First-principles data

Formula	Space group	Case	measured	Theory	Remark	Result
Co₂Bi₂O₅	Ima2, no. 46	-	-	r²SCAN+U+rVV10	-	density 8.10 g/cm³; energy above competing phases 81 meV/atom
Th₄In₂FeCoAs₂O₁₀	P-4m2, no. 115	-	-	r2SCAN meta-GGA	-	density 7.98 g/cm³; cohesive energy 6.39 eV/atom
CaRuSiSe5	Pca21	-	-	r2SCAN meta-GGA	-	density 4.94 g/cm³; energy above competing phases 97 meV/atom; cohesive energy 4.09 eV/atom
GaMnCr₂C	P4/mmm, no. 123	-	-	r2SCAN meta-GGA	-	largest atomic moment 3.07 μB; magnetisation 0.00 T; size of the spin polarisation at Fermi level 0.00 %; lead of parallel spins over the best other order -19 meV per magnetic atom
SnSe	P2₁3, no. 198	-	SnSe (Pnma): band gap 0.9 eV (indirect)	vdW-DF3-opt2	-	calculated band gap 0.9 eV
AlZnFe₆C₂	R-3m, no. 166	double counting: fixed, bands: r2scan, kelvin: 600	-	r²SCAN+DMFT at 600 K with a fixed double counting, paramagnetic	-	paramagnet's gap by DMFT 0.0 eV; paramagnet's largest lasting local moment along one axis by DMFT 0.90 μB; largest instantaneous local moment along one axis by DMFT 1.92 μB
Rh2OS2	P21/m	-	-	r²SCAN+rVV10	-	calculated band gap 0.7 eV
Cs₇CNBr₆	R3, no. 146	-	-	r²SCANh	-	volume 37 Å³ per atom
Ti₂Zr₂Fe₃Li₂Na₃O₁₅	P321, no. 150	-	-	r2SCAN meta-GGA	-	largest atomic moment 3.59 μB; magnetisation 0.00 T; lead of parallel spins over the best other order -348 meV per magnetic atom
BeCd₄Li₂Se₆	I-4, no. 82	-	-	HSEsol	-	calculated least direct gap 1.35 eV; density 5.23 g/cm³
VNb₃Sc₂N₆	P6₃/mcm, no. 193	-	-	DFT (PBEsol)	-	bulk modulus 290 GPa
GaZn₂MgN₃	R3m, no. 160	-	-	r2SCAN meta-GGA	-	bulk modulus 153 GPa
cubic Ca₃AsN	-	-	-	r²SCAN+rVV10	-	density 3.30 g/cm³; energy above competing phases 6 meV/atom; cohesive energy 4.22 eV/atom
Fe₂AgKS₄	Pc, no. 7	-	-	r2SCAN meta-GGA	-	volume 23 Å³ per atom
Sb	Imma	(031) surface	-	r²SCAN+D4	-	surface energy 0.3 J/m²
PbBr2	Fm-3m	-	-	r2SCAN meta-GGA	-	bulk modulus 36 GPa
NiSe₄	P2₁/c, no. 14	-	-	r²SCAN+rVV10	-	density 6.11 g/cm³; energy above competing phases 112 meV/atom; cohesive energy 3.24 eV/atom; states at Fermi level 0.48 per eV per atom
CrRb₂Se₂	Immm, no. 71	-	-	HSE06 hybrid DFT	-	calculated least direct gap 2.69 eV
RuCu₂Te₃	Cm, no. 8	-	-	r²SCAN+rVV10	-	formation energy -0.2 eV per atom
rhombohedral In₂O₃	-	spin polarization neglected	In2O3 (α, corundum, R-3c): density 7.3115 g/cm³	r²SCAN+U	-	density 7.23 g/cm³
AlBN₂	I-42d, no. 122	-	-	r2SCAN meta-GGA	-	bulk modulus 279 GPa
bridgmanite (MgSiO₃)	-	compare: structure	-	RPBE against the same structure relaxed again	-	energy in RPBE above the lower structure in its try's report 259 meV per atom
L12 Ni3Pd	Pm-3m	-	-	r2SCAN meta-GGA	-	volume 12 Å³ per atom
CuAg₃TeS	P2₁, no. 4	(100) face	-	r²SCAN+rVV10	perhaps lowered by a distortion	surface energy 0.5 J/m²
IrO₃F	Imma, no. 74	-	-	r²SCAN+rVV10	-	formation energy -0.8 eV per atom
Sc₂SbTe₅	C2/m, no. 12	-	-	r²SCAN+rVV10	-	formation energy -0.9 eV per atom
spinel Co3Se4	Fd-3m	double counting: fixed, bands: r2scan, kelvin: 600	-	r²SCAN+DMFT at 600 K with no U on the anions and a fixed double counting, paramagnetic	-	paramagnet's gap by DMFT 0.0 eV; paramagnet's largest lasting local moment along one axis by DMFT 1.16 μB; largest instantaneous local moment along one axis by DMFT 1.73 μB
TlF₂	R-3m, no. 166	-	-	r2SCAN meta-GGA	-	volume 17 Å³ per atom
V₂Rh₃O₁₀	P2₁/c, no. 14	-	-	r2SCAN meta-GGA	-	volume 13 Å³ per atom
Fe₃CoCs₃O₈	P1, no. 1	-	-	HSE06 hybrid DFT	-	formation energy -1.5 eV per atom
InMg₂O₄	P1, no. 1	-	-	r2SCAN meta-GGA	-	volume 11 Å³ per atom
Zr₃N₄	Cmcm, no. 63	-	Zr3N4 (cubic (c-Zr3N4), I-43d): density 7.15 g/cm³	r2SCAN meta-GGA	-	density 6.38 g/cm³; cohesive energy 6.95 eV/atom